Compound & Space group & Case & Method & Remark & Result \\
\hline
CuPt4 & I4/m & +0.8% biaxial strain in the (001) plane & r²SCAN & - & ε$_{zz}$ (z normal to the (001) plane) -1.227 % \\
PdAu2Sn4 & R-3m & - & GGA-PBEsol & - & minimum optical phonon frequency ω$_{min}$ at the Γ point (imaginary modes negative) 27.78 1/cm \\
Ag2CdSiS4 & Pmn21 & +2.4% shear strain between [010] and [100] & HSE & without LO-TO splitting & highest Γ-point phonon frequency 528 1/cm \\
calcium metatantalate & P4/mmm & - & r2SCANh & - & calculated smallest valence-to-conduction band gap at the same k-point 4.104 eV \\
Ba$_{2}$PdSe & R$\bar{3}$m & - & r²SCAN & - & length of lattice vector a 4.635 Å; c-axis lattice parameter 23.01 Å; density 5.354 g/cm^3; mean NN distance 3.286 Å \\
TaNbW$_{2}$ & Fm$\bar{3}$m & - & PBEsol+SOC & - & calculated electronic band gap 0.00 eV \\
CdAu2Al & Cm & - & GGA-PBEsol & - & minimum optical phonon frequency ω$_{min}$ at the Γ point (imaginary modes negative) 60.43 1/cm \\
Tl$_{3}$In$_{2}$P$_{3}$S$_{3}$ & Pmm2 & - & PET-OMat-S (machine-learned potential) & - & volume 29.1 Å³/atom \\
K$_{2}$MgGeTe$_{4}$ & I$\bar{4}$2m & - & GGA-PBEsol & doubtful & ε(0) 11.1 \\
YScAgIn & F$\bar{4}$3m & - & HSE & - & calculated electronic band gap 0.00 eV \\
Ta2WSnTe8 & P3m1 & - & vdW-DF3-opt2 & - & ΔH$_{f}$ -0.12 eV per atom \\
L12 Pt$_{3}$In & Pm$\bar{3}$m & +3.6% uniaxial strain along [001] & LDA & doubtful & E$_{strain}$ 10.22 meV atom⁻¹ \\
Ta$_{2}$CSi & Pmn2$_{1}$ & - & HSEsol+SOC & - & D(E) averaged from about 0.2 eV below to about 0.2 eV above E$_{F}$ 0.247 states/eV per atom \\
Ni3CuAl4 & P4/mmm & - & GGA-PBEsol & - & minimum optical phonon frequency ω$_{min}$ at the Γ point (imaginary modes negative) 112.9 1/cm \\
Rb$_{2}$Li$_{2}$ThO$_{4}$ & C2/m & - & r²SCAN & - & volume 17.2 Å³/atom \\
RhBiS & P2$_{1}$3 & - & r2SCAN+SOC & - & volume 19.7 Å³/atom \\
Ra2YBiO6 & C2/m & - & GGA-PBEsol & - & length of lattice vector a 10.58 Å; length of lattice vector b 6.107 Å; c-axis lattice parameter 6.111 Å; density 8.717 g/cm^3; mean NN distance 2.288 Å; lattice parameter β (conventional cell) 125.3 degrees \\
HfPt$_{2}$Au & I4/mmm & +1% biaxial strain in the (001) plane & HSE & without LO-TO splitting & highest Γ-point phonon frequency 148 1/cm \\
gallium(II) oxide & Immm & - & GGA-PBEsol & - & length of lattice vector a 3.277 Å; length of lattice vector b 3.975 Å; c-axis lattice parameter 8.237 Å; density 5.306 g/cm^3; mean NN distance 1.952 Å; min. O–1NN distance 1.952 Å \\
Ti$_{4}$TaV$_{3}$Mn$_{2}$ & Amm2 & +2% uniaxial strain along [100] & BEEF-vdW & - & calculated electronic band gap 0.00 eV \\
Cr3C & Immm & - & GGA-PBEsol & - & calculated electronic band gap 0.00 eV \\
TaNi$_{5}$ & P$\bar{6}$2m & -3% uniaxial strain along [0001] & r²SCAN & - & E$_{strain}$ 10.18 meV atom⁻¹; σ (uniaxial, tension positive) -9.548 GPa \\
Ag$_{2}$SrSnCl$_{6}$ & R3 & - & GGA-PBEsol & - & ε(0) 12.5 \\
ZrHfN$_{2}$ & Pmmn & - & r²SCAN & - & density 10.45 g/cm^3; mean NN distance 2.248 Å; length of lattice vector a 3.216 Å; length of lattice vector b 4.556 Å; c-axis lattice parameter 6.461 Å; avg. NN distance at the Hf site (6 neighbors) 2.255 Å \\
Zr$_{4}$TiAg & P4/mmm & - & r2SCAN+SOC & - & D(E) averaged from about 0.2 eV below to about 0.2 eV above E$_{F}$ 1.149 states/eV per atom \\
Pb$_{2}$Cd$_{2}$S$_{3}$Se & R$\bar{3}$m & +2.4% shear strain between [1-100] and [0001] & LDA & - & E$_{strain}$ 1.663 meV atom⁻¹; τ 0.984 GPa \\
Fr$_{2}$KScBr$_{2}$Cl$_{4}$ & I4/mmm & - & PET-MAD-S 1.6 (machine-learned potential) & without LO-TO splitting & highest Γ-point phonon frequency 291 1/cm \\
TiZr2S6 & C2/m & - & rVV10 & doubtful & electron effective mass 0.78 m_0 \\
antiperovskite Mn$_{3}$PtN & - & - & HSE & not the ground state & minimum optical phonon frequency ω$_{min}$ at the Γ point (imaginary modes negative) 115.4 1/cm \\
NaLiTeO$_{4}$ & I$\bar{4}$ & - & AFQMC & - & cohesive energy 3.800 eV per atom \\
MgTi$_{2}$Sn & P4/mmm & - & HSE & doubtful: it includes the strain energy of another functional's geometry & ΔH$_{f}$ -0.19 eV per atom \\
CsLiCdO$_{2}$ & P3m1 & - & r2SCAN0+SOC & - & calculated electronic band gap 3.76 eV \\